Calculated properties

HISS run on V_Ga near the Al2SiO5/GaN(0001) interface, 3.5 Å into the GaN from interface 1, the Ga face, (0001), of GaN against Al2SiO5 (remark: one site in one model; the defect moves or rebonds away from this site; includes a wider rearrangement of the stack; an unsure charge correction; the same calculation in HSE06 missed its lab check) finished: trap energy ET − EV for the +4/+3 transition, with respect to the GaN valence band = 1.14 eV
r²SCAN run on Ge-site vacancy close to the SiO2/Si0.25Ge0.75(001) interface with relaxed Si0.25Ge0.75, 4.7 Å into the Si0.25Ge0.75 from interface 2, at a site bonded to 3 Ge + 1 Si, Fermi level at the VBM of Si0.25Ge0.75, against Ge (remark: one site in one model; a nearby site is lower; a lower state of another sort isn't counted; includes a wider rearrangement of the stack; the carrier is trapped on other atoms nearby; not checked against measurements) finished: E_form(q = +1) = 3.52 eV
PBEsol on r2SCAN geometries run on tetragonal Ti2CN in I41/amd, vacancy-mediated manganese diffusion on the titanium sublattice, an ordered alloy finished: magnetic moment of Mn at the transition state = 1.46 μB
G0W0@ωB97X-D3(BJ)//ωB97X-D3(BJ) run on gaseous SiI4, name: silicon tetraiodide finished: ionisation energy of occupied level 1, counted from the highest, degenerate levels grouped = 9.7 eV, ionisation energy of occupied level 2, counted from the highest, degenerate levels grouped = 10.3 eV, ionisation energy of occupied level 3, counted from the highest, degenerate levels grouped = 10.8 eV, ionisation energy of occupied level 4, counted from the highest, degenerate levels grouped = 12.7 eV, ionisation energy of occupied level 5, counted from the highest, degenerate levels grouped = 16.3 eV
ωB97X-D3(BJ) run on reactant-side complex (gas-phase ligand exchange, In(CH3)F2 + Al(CH3)3 → In(CH3)2F + Al(CH3)2F), singlet finished: ΔS with respect to the free reactants at 298 K and 1 bar = -181.1 J/(mol K), length of the extra indium-aluminum bond connecting the two reaction partners = 2.65 Å, Mayer bond order of the additional In–Al bond between the two reactants = 0.21, length of the extra carbon-aluminum bond connecting the two reaction partners = 2.22 Å, Mayer bond order of the additional C–Al bond between the two reactants = 0.54, net Hirshfeld charge on the first reactant moiety = -0.08 e
rev-vdW-DF2 run on SiHI2 adsorbed on Si-terminated PtSi(011) (axes b < a < c) precovered with 4.4 PF3 per nm², 1.58 nm² cell (remark: this method missed its lab check on clean surfaces; the layer rearranges into a lower form than its reference; an adsorbed state may be short-lived; the search may have missed a lower arrangement of the layer) finished: formation energy referenced to gas-phase HI, SiH4 and H2 = -1.99 eV, adsorption energy penalty vs. the clean surface (positive = weaker binding) = 0.65 eV
HSE06 on r2SCAN geometries run on Ga2O3 in the amorphous phase, O atom (bonded to 3 Ga; 2.71 Å from the defect) at interstitial H (charge +1; as a hydroxyl; nearest metals Ga at 2.4 Å, Ga at 2.4 Å, Ga at 2.8 Å, Ga at 3.0 Å and Ga at 3.3 Å) (remark: such values missed their lab check; a learned potential made the glass) finished: ¹⁷O NMR quadrupolar coupling parameter C_Q = 5.11 MHz
r2SCAN ΔSCF run on InGaZnO4 in the amorphous phase, In atom (with a share of the trapped electrons; neighbours O at 2.16, 2.17, 2.24, 2.26 and 2.57 Å; nearest metal In at 2.80 Å; 1.91 Å from the defect) at an O vacancy with one H 2.3 Å away (charge -1; as H on metal; the missing O was bonded to 3 In and 1 Ga; the metals nearest to the vacant site are In at 1.9 Å, In at 1.9 Å, Ga at 2.1 Å, In at 2.6 Å and Ga at 3.6 Å) (remark: not checked against measurements; a learned potential made the glass; it may ionize in a larger cell; metals trap two of the electrons, and in HSE06 such forms are almost never as stable as charge +1; without the cell's charged background, about 0.2 eV higher per unit of positive charge) finished: ΔBE(In 3d) relative to the In mean in the defect-free film = -0.54 eV
RPBE//rev-vdW-DF2 run on adsorbed CH4 on Ir(211) with preadsorbed CH3 at 8.2 per nm², 1.09 nm² cell (remark: the same calculation in rev-vdW-DF2 missed its lab check on clean surfaces) finished: energy of adsorption (negative = exothermic) = 0.07 eV, adsorption energy penalty vs. the clean surface (positive = weaker binding) = -0.10 eV
rev-vdW-DF2 run on the reaction Mo(Cp)* → Mo* + (Cp)* on Si-terminated Mo5Si3(110) (remark: this method puts whole depositions too far uphill) finished: reaction energy for separately adsorbed reactants and products = 2.59 eV
r2SCAN+rVV10 run on a shorted capacitor of polar (Pca21) ZrO2 (111) between Ru(0001) electrodes, 6 cation planes thick, hcp Ru strained to fit the film, abrupt single-domain model, polarization counted from cubic fluorite, with 1/2 F added for each outermost cation at its top interface, polarized away from the top interface (remark: not checked against measurements) finished: ΔΦBn (top interface, vs. stoichiometric interface) = 0.06 eV
DD-PBE0 on HSE06 geometries run on wurtzite GaN, F_{i}–Li_{Ga} pair, charge -2, spin 1/2, about Cs symmetry, nucleus: Ga with 4 N at 1.95 to 1.97 Å, 2.66 Å from the atom with the most spin finished: CQ(⁶⁹Ga) = 6.61 MHz, Voronoi atomic spin population ρ = 0.000 electrons